Q: What does PBE give for a (101)-oriented surface of YB2C2 (No. 127) (10.2-Å-thick slab)?
A: The DOS near EF (about ±0.2 eV) is 0.208 states/eV per atom.

Task: estimate the r2SCAN result for a (0001)-oriented surface of Cu3Sn (No. 194) (8.5-Å-thick slab).
Answer: DOS near EF (about ±0.2 eV) 0.270 states/eV per atom

Task: estimate the PBEsol result for Si3GeSn2 (No. 156) (remark: doubtful).
Answer: DOS near EF (about ±0.2 eV) 0.024 states/eV per atom

Q: What does r2SCAN give for a (100)-oriented surface of TiMoN (No. 74) (8.3-Å-thick slab)?
A: The DOS near EF (about ±0.2 eV) is 0.596 states/eV per atom.

Q: What does PBEsol give for CoPtGeSi (No. 4)?
A: The DOS near EF (about ±0.2 eV) is 0.485 states/eV per atom.

Q: What does vdW-DF2 give for a sheet of LiFeI4 (C2/m) (2 layers)?
A: The DOS near EF (about ±0.2 eV) is 0.810 states/eV per atom, the electron spin polarization in an energy window around EF is -13.26 % and the highest spin magnetic moment among all atomic sites is 3.548 μ_B.

Task: estimate the LDA result for a sheet of Hf2TiSe6 (C2/m) (2 layers) (remark: doubtful).
Answer: DOS near EF (about ±0.2 eV) 0.156 states/eV per atom

Task: estimate the optB86b-vdW result for a (010)-oriented surface of HfPtGe2 (No. 31) (11.5-Å-thick slab).
Answer: DOS near EF (about ±0.2 eV) 0.539 states/eV per atom

Task: estimate the PBEsol result for a (10-10)-oriented surface of ScNbInC (No. 186) (5.6-Å-thick slab).
Answer: DOS near EF (about ±0.2 eV) 0.822 states/eV per atom

Q: What does PBE+D3(BJ) give for an atomically thin sheet of Mo3Se4 (No. 166) (number of layers: 2)?
A: The DOS near EF (about ±0.2 eV) is 0.591 states/eV per atom.

Task: estimate the LDA result for an atomically thin sheet of TaSnS4 (No. 10) (number of layers: 2).
Answer: DOS near EF (about ±0.2 eV) 0.392 states/eV per atom

Task: estimate the LDA result for Ge4Si3C (No. 8).
Answer: DOS near EF (about ±0.2 eV) 0.123 states/eV per atom

Task: estimate the r2SCAN result for the (100) surface of WMoC (I-4m2) (4.3 Å film).
Answer: DOS near EF (about ±0.2 eV) 0.509 states/eV per atom

Measurements on MnSi (P213) find an ordered moment of 0.4 μB (cubic B20, for Mn, helimagnetic ordered state).
Task: estimate the LDA result for B20 manganese monosilicide (No. 198).
Answer: DOS near EF (about ±0.2 eV) 0.655 states/eV per atom, electron spin polarization in an energy window around EF -42.36 % and highest spin magnetic moment among all atomic sites 1.060 μ_B

Task: estimate the PBEsol result for a (100)-oriented surface of VNbS4 (No. 65) (8.2-Å-thick slab).
Answer: DOS near EF (about ±0.2 eV) 0.892 states/eV per atom

Task: estimate the PBE result for the (010) surface of CoFe (Cmmm) (12.1 Å film).
Answer: DOS near EF (about ±0.2 eV) 0.908 states/eV per atom, electron spin polarization in an energy window around EF -63.94 % and highest spin magnetic moment among all atomic sites 2.874 μ_B

Q: What does r2SCAN give for the (001) surface of Nb5Te4 (I4/m) (5.4 Å film)?
A: The DOS near EF (about ±0.2 eV) is 0.705 states/eV per atom.

Task: estimate the WC result for a (001)-oriented surface of B1 hafnium mononitride (11.2-Å-thick slab).
Answer: DOS near EF (about ±0.2 eV) 0.312 states/eV per atom

Q: What does PBEsol give for a (110)-oriented surface of B1 tantalum monocarbide (7.9-Å-thick slab)?
A: The DOS near EF (about ±0.2 eV) is 0.437 states/eV per atom.

Q: What does r2SCAN give for a (101)-oriented surface of L10 NiPt (No. 123) (13.0-Å-thick slab)?
A: The DOS near EF (about ±0.2 eV) is 0.876 states/eV per atom, the electron spin polarization in an energy window around EF is -61.58 % and the highest spin magnetic moment among all atomic sites is 1.151 μ_B.

When Fe2As (P4/nmm) is measured, the ordered moment is 2.05 μB (Cu2Sb type, for Fe, site M(II)).
Q: What does r2SCAN give for tetragonal diiron arsenide (No. 129)?
A: The DOS near EF (about ±0.2 eV) is 0.670 states/eV per atom, the electron spin polarization in an energy window around EF is -37.42 % and the highest spin magnetic moment among all atomic sites is 2.906 μ_B.

Task: estimate the PBEsol result for a (110)-oriented slab of nickel monoaluminide (thickness of about 8 Å, with substitution of the outermost Al by Si).
Answer: DOS near EF (about ±0.2 eV) 0.451 states/eV per atom

Task: estimate the PBE result for the (010) surface of Cs2Rb (Fmmm) (11.3 Å film) (remark: doubtful).
Answer: DOS near EF (about ±0.2 eV) 1.024 states/eV per atom

Task: estimate the rVV10 result for a sheet of SnCuO2 (P4mm) (3 layers) (remark: doubtful).
Answer: DOS near EF (about ±0.2 eV) 0.306 states/eV per atom